| Compound | System | Method | Remark | Fermi-surface average of vF [10⁵ m/s] |
|---|---|---|---|---|
| β-AlCo | +1.5% uniaxial strain along [110] | BLYP | doubtful | 2.733 |